DFT results

Within r2SCAN+rVV10, the band of the rock of CH3 bonded to Si (the highest in wavenumber of 3 such; 2 modes per cell) at the reacting site after the step N-H* + SiMe2(NMe2)2 → N-SiMe2(NMe2)* + HNMe2 on β-Si$_3$N$_4$(0001) covered with NH$_2$ (6.0 nm⁻²) and NH (6.0 nm⁻²) (cell covering 1.5 square nanometres) (remark: such values missed their lab check in r2SCAN+rVV10; the product may have lower forms) is found to have a harmonic wavenumber (intensity-weighted mean) of 846 cm-1 and a harmonic wavenumber with D in place of H of 738 cm-1.
Within rev-vdW-DF2, the band of the umbrella of CH3 bonded to Si (3 modes per cell) at the reacting site after the step O-H* + SiMe3(NMe2) → O-SiMe3* + HNMe2 on dried amorphous SiO$_2$ surface exposing strained silicon atoms and bearing 1.4 free OH groups per square nanometer (cell covering 1.5 square nanometres) (remark: such values missed their lab check in r2SCAN+rVV10; one small patch, and a learned potential made the glass; the product may have lower forms) is found to have a harmonic wavenumber (intensity-weighted mean) of 1240 cm-1.
Within r2SCAN+rVV10, the band of the B-Cl stretch of Cl bonded to B (mixed with the Si-B stretch of B bonded to two Cl and Si; one mode per cell) at the reacting site after the step BCl3(g) → BCl2* + Cl* (at the two atoms of one dimer (bare Si and bare Si)) on otherwise H-covered Si(001)-2×1 (2.4 nm² cell) (remark: the product may have lower forms) is found to have a harmonic wavenumber of 857 cm-1.
Within HSE06 at r2SCAN's lattice, a complex of substitutional As on the Te site and the H interstitial (As$_{\mathrm{Te}}$–H$_{\mathrm{i}}$) in cadmium telluride (CdTe) (charge 0, C3v symmetry, local vibrational mode: the 2nd highest of 3, a bend or wag of H across its bond to As, 2-fold degenerate) is found to have a harmonic wavenumber (64-site cell, one k-point) of 447 cm-1.
gaseous MgI2⁻ (doublet, anion of: magnesium diiodide) was studied in ωB97X-D3(BJ), where its harmonic wavenumber (mode 1 of 3 in ascending order) equals 52 cm-1, its harmonic wavenumber (mode 2 of 3 in ascending order) equals 231 cm-1 and its harmonic wavenumber (mode 3 of 3 in ascending order) equals 302 cm-1.
The band of the O-H stretch of hydrogen-bonded OH bonded to two Al (2 modes per cell) at the reacting site before the step O-H* + Hf(MeCp)2Me(OMe) → O-Hf(MeCp)2(OMe)* + CH4 on hydroxylated α-Al$_2$O$_3$(0001) (15.3 bridging OH/nm²) (cell covering 1.4 square nanometres) was studied in rev-vdW-DF2 (remark: such values missed their lab check in r2SCAN+rVV10), where its harmonic wavenumber (intensity-weighted mean) equals 3428 cm-1.
Within rev-vdW-DF2, the band of the O-C stretch of C bonded to Mo and O (the lower in wavenumber of 2 such; one mode per cell) at the reacting site after the step Mo(CO)6 → Mo(CO)5* + CO on hydroxylated ($\bar{1}$11) surface of monoclinic HfO$_2$ with 2.3 terminal OH/nm² and 2.3 bridging OH/nm² (cell covering 1.3 square nanometres) (remark: such values missed their lab check in r2SCAN+rVV10; the product may have lower forms) is found to have a harmonic wavenumber of 1839 cm-1.
Within r2SCAN meta-GGA, a complex of the H interstitial and the H interstitial (H$_{\mathrm{i}}$–H$_{\mathrm{i}}$) in hafnium orthosilicate (HfSiO$_4$) (I4$_1$/amd, no. 141) (charge 0, C2 symmetry, local vibrational mode: the highest of 2, mainly a stretch of H-H) is found to have a harmonic wavenumber of 4457 cm-1 and a harmonic wavenumber (D in place of H at both of the defect's H) of 3153 cm-1.
Within r2SCAN meta-GGA, a complex of C on the Si site and a C interstitial (C$_{\mathrm{Si}}$–C$_{\mathrm{i}}$) in 4H-silicon carbide (4H polytype, charge +2, Cs symmetry, local vibrational mode: the highest of 5, shared by the defect's C and C) is found to have a harmonic wavenumber of 1427 cm-1 and a harmonic wavenumber (¹³C in place of ¹²C at both of the defect's C) of 1372 cm-1.
Within DFT (PBEsol), the band of the N-H stretch of hydrogen-bonded NH bonded to three Al (one mode per cell) at the reacting site after the step N-H* + SiMe3(NMe2) → N-SiMe3* + HNMe2 on AlN(10-10), with one NH2 on each top Al and one H on each top N (0.9 nm² cell) (remark: the product may have lower forms) is found to have a harmonic wavenumber of 3060 cm-1.
gaseous ZnH(OH)⁻ (doublet, anion of: hydrido(hydroxo)zinc) was studied in ωB97X-D3(BJ) (remark: the ion is at best metastable), where its harmonic wavenumber (mode 1 of 6 in ascending order) equals 332 cm-1, its harmonic wavenumber (mode 2 of 6 in ascending order) equals 365 cm-1, its harmonic wavenumber (mode 3 of 6 in ascending order) equals 525 cm-1, its harmonic wavenumber (mode 4 of 6 in ascending order) equals 722 cm-1, its harmonic wavenumber (mode 5 of 6 in ascending order) equals 1560 cm-1 and its harmonic wavenumber (mode 6 of 6 in ascending order) equals 3897 cm-1.
A complex of substitutional C on the S site and substitutional Cl on the S site (C$_{\mathrm{S}}$–Cl$_{\mathrm{S}}$) in 2H-molybdenum(IV) sulfide (P6$_3$/mmc, no. 194) (2H polytype, at the measured lattice, charge -1, C3v symmetry, local vibrational mode: the highest of 2, 2-fold degenerate) was studied in RPBE, where its harmonic wavenumber equals 636 cm-1.
Within HSE06 at r2SCAN's lattice, a complex of substitutional Sc on the Hf site and the H interstitial (Sc$_{\mathrm{Hf}}$–H$_{\mathrm{i}}$) in ordered Hf$_{0.5}$Zr$_{0.5}$O$_2$ (Pc, no. 7) (polar orthorhombic phase, Hf and Zr in alternate (001) planes, charge +1, C1 symmetry, local vibrational mode: the highest of 3, mainly a stretch of O-H) is found to have a harmonic wavenumber of 3590 cm-1.
The band of the up-and-down vibration of H bonded to three Cu (one mode per cell) at the reacting site after the step aniline → NHPh* + H* (aniline dissociates at a bond to H) on pristine Cu(111) slab (cell covering 0.9 square nanometres) was studied in r2SCAN+rVV10 (remark: such values missed their lab check in r2SCAN+rVV10; the product may have lower forms), where its harmonic wavenumber equals 1088 cm-1 and its harmonic wavenumber with D in place of H equals 770 cm-1.